Calculated properties

RbLiSe (P4/nmm) by PBEsol → elastic stiffness constant C33 35.42 GPa, elastic stiffness constant C44 11.39 GPa, isotropic Poisson ratio (VRH) 0.250, polycrystalline P-wave velocity 3.430 km/s, aggregate shear-wave velocity VS 1.980 km/s, Debye temperature from elastic constants 221.1 K